DFT results

We ran GGA-PBEsol on YFeAl2 (Cmcm) and found that its net spin moment is 0.18 Bohr magnetons per atom.

When Y2FeZnC (P4/mmm) (+1.2% uniaxial strain along [110]) is calculated with PET-OMat-S (machine-learned potential) (remark: without LO-TO splitting), the top zone-centre optical mode is 722 cm^-1.

We ran GGA-PBEsol on baddeleyite-type titania and found that its static εr is 27.4. As measured, TiO2 (rutile, P42/mnm) has a static permittivity of 85 (ceramic).

When ScZrCoZn (P4mm) is calculated with r²SCAN, the volume per atom is 17.3 Å³/atom.

We ran HSE on AgAlSiTe3Se (P1) (remark: doubtful: it includes the strain energy of another functional's geometry) and found that its alloy formation enthalpy from the I-4 parent compounds AgAlSiTe4 and AgAlSiSe4 is 8.963 meV/atom.

When LuScSe2 (R-3m) is calculated with GGA-PBEsol, the second-order elastic constant C13 is 80.21 GPa, the second-order elastic constant C33 is 114.0 GPa, the second-order elastic constant C44 is 74.41 GPa, the direction-averaged ωp is 5.979 eV, the Drude ħω_p (ab-plane component) is 6.069 eV and the Drude plasma energy ħω_p along the c axis is 5.794 eV.

When YCd2AsO6 (R3) is calculated with SevenNet-0 (machine-learned potential) (remark: without LO-TO splitting), the top zone-centre optical mode is 683 cm^-1.

When ordered In0.8Al0.2As (I-4m2) (same cell size and shape as In4AlP5) is calculated with GAM, the computed E_gap is 0.72 eV.

When K2SrNi2S4 (C2/m) is calculated with r²SCAN, the net spin moment is 0.41 Bohr magnetons per atom.

We ran TASK on ordered RbTa0.5Nb0.5O3 (R3m) (same cell size and shape as K2TaNbO6) and found that its computed E_gap is 2.86 eV.

When YGaCO (R-3m) (same cell size and shape as ScGaCO) is calculated with GGA-PBEsol (remark: without LO-TO splitting), the top zone-centre optical mode is 756 cm^-1.

When Ba3P2O2Te6 (P-3m1) is calculated with r2SCAN+rVV10, the ΔEf is -1.36 eV per atom.

We ran GGA-PBEsol on Fr2BaSrF6 (Fm-3m) (+2% biaxial strain in the (111) plane, other dimensions held) and found that its strain energy per atom is 4.841 meV/atom and its half-trace of the in-plane stress tensor (compression negative) is 1.585 GPa.

We ran PET-MAD-S 1.6 (machine-learned potential) on Ta2V2CN (P-3m1) and found that its volume per atom is 12.2 Å³/atom.

We ran HSE on Ga2S2Te (Cc) (+3% strain applied along the [100] axis) and found that its computed minimum vertical band gap is 2.674 eV, its strain energy per atom is 3.100 meV/atom and its uniaxial tensile stress (negative in compression) is 1.199 GPa.

We ran PET-OMat-S (machine-learned potential) on Ba4Tl3InP4 (Cm) and found that its volume per atom is 33.1 Å³/atom.